{"formula": "Pt5ZnP", "sg": "P4/mmm", "xc": "r²SCAN", "mean on site force constant (Pt) [N/m]": 178, "mean on site force constant (Zn) [N/m]": 70, "mean on site force constant (P) [N/m]": 165}
{"formula": "CdZn3O4", "sg": "P3m1", "xc": "r²SCAN", "mean on site force constant (Cd) [N/m]": 181, "mean on site force constant (Zn) [N/m]": 162, "mean on site force constant (O) [N/m]": 185}
{"formula": "BiCd2SbO6", "sg": "R3", "xc": "r²SCAN", "mean on site force constant (Bi) [N/m]": 180, "mean on site force constant (Cd) [N/m]": 134, "mean on site force constant (Sb) [N/m]": 509, "mean on site force constant (O) [N/m]": 165}
{"formula": "ZnGaAlSe4", "sg": "I-4", "xc": "r²SCAN", "mean on site force constant (Zn) [N/m]": 99, "mean on site force constant (Ga) [N/m]": 153, "mean on site force constant (Al) [N/m]": 167, "mean on site force constant (Se) [N/m]": 135}
{"formula": "Mg1 O6 Y2 Zr1", "sg": "P2_1/c", "xc": "r²SCAN", "mean on site force constant (Y) [N/m]": 221, "mean on site force constant (Mg) [N/m]": 167, "mean on site force constant (Zr) [N/m]": 398, "mean on site force constant (O) [N/m]": 181}
{"formula": "La2 Mn1 O2 Se2", "sg": "Cmc2_1", "xc": "r²SCAN", "mean on site force constant (La) [N/m]": 168, "mean on site force constant (Mn) [N/m]": 107, "mean on site force constant (O) [N/m]": 143, "mean on site force constant (Se) [N/m]": 78}
{"formula": "La1 Na1 Pb2 S4", "sg": "I4/mmm", "xc": "r2SCAN+rVV10", "mean on site force constant (Na) [N/m]": 29, "mean on site force constant (Pb) [N/m]": 60, "mean on site force constant (La) [N/m]": 108, "mean on site force constant (S) [N/m]": 66}
{"formula": "pyrite-type CdSe2", "xc": "r2SCAN+rVV10", "mean on site force constant (Cd) [N/m]": 62, "mean on site force constant (Se) [N/m]": 116}
{"formula": "Ti3SnO8", "sg": "P2", "xc": "r²SCAN", "mean on site force constant (Ti) [N/m]": 327, "mean on site force constant (Sn) [N/m]": 402, "mean on site force constant (O) [N/m]": 219}
{"formula": "B2 C8 N8 Zn1", "sg": "P-3m1", "xc": "r2SCAN+rVV10", "mean on site force constant (Zn) [N/m]": 105, "mean on site force constant (B) [N/m]": 504, "mean on site force constant (C) [N/m]": 846, "mean on site force constant (N) [N/m]": 698}
{"formula": "monoclinic FePO4", "sg": "P21/c", "xc": "r2SCAN+U", "mean on site force constant (Fe) [N/m]": 316, "mean on site force constant (P) [N/m]": 984, "mean on site force constant (O) [N/m]": 355}
{"formula": "La6 O12 W1", "sg": "R-3", "xc": "r²SCAN", "mean on site force constant (La) [N/m]": 201, "mean on site force constant (W) [N/m]": 490, "mean on site force constant (O) [N/m]": 149}
{"formula": "Au1 Li3 S2", "sg": "Ibam", "xc": "r²SCAN", "mean on site force constant (Li) [N/m]": 38, "mean on site force constant (Au) [N/m]": 121, "mean on site force constant (S) [N/m]": 119}
{"formula": "H8 Li3 N4 Na1", "sg": "I-4", "xc": "r²SCAN", "mean on site force constant (Na) [N/m]": 56, "mean on site force constant (Li) [N/m]": 75, "mean on site force constant (N) [N/m]": 521, "mean on site force constant (H) [N/m]": 250}
{"formula": "Al1 La3 Mg1 S7", "sg": "P6_3", "xc": "r²SCAN", "mean on site force constant (La) [N/m]": 112, "mean on site force constant (Mg) [N/m]": 96, "mean on site force constant (Al) [N/m]": 214, "mean on site force constant (S) [N/m]": 111}
{"formula": "Co1 Mg6 O8 Zn1", "sg": "P4/mmm", "xc": "r2SCAN+U", "mean on site force constant (Mg) [N/m]": 183, "mean on site force constant (Zn) [N/m]": 152, "mean on site force constant (Co) [N/m]": 199, "mean on site force constant (O) [N/m]": 186}